Simulation summary

Compound, Space group, System, Functional, Result, measured
orthorhombic LaHgS2, Pmma, -, r2SCAN+SOC, density of electronic states g(E) within roughly 0.2 eV on either side of the Fermi level 0.601 states/eV per atom, -
orthorhombic GaTeS, Cmcm, at a pressure of 4.5 GPa, rMGGAC, density of electronic states g(E) within roughly 0.2 eV on either side of the Fermi level 0.243 states/eV per atom, -
Hf2TaSe2Te4, P3m1, -, DFT-LDA, density of electronic states g(E) within roughly 0.2 eV on either side of the Fermi level 0.402 states/eV per atom, -
cubic MnAl, Pm-3m, +2% biaxial (111) strain at constant perpendicular cell length, TPSS, density of electronic states g(E) within roughly 0.2 eV on either side of the Fermi level 0.648 states/eV per atom; average v_F 4.567 10⁵ m/s; spin polarization near the Fermi level -46.69 %; largest on-site spin moment 3.218 Bohr magnetons, "unstrained MnAl (τ, P4/mmm): ordered moment = 1.94 μB (for Mn)"